Q: What does M05-2X give for Rb2MgIBr3 in Immm, orthorhombic (at p = 6 GPa)?
A: The calculated energy band gap is 7.50 eV.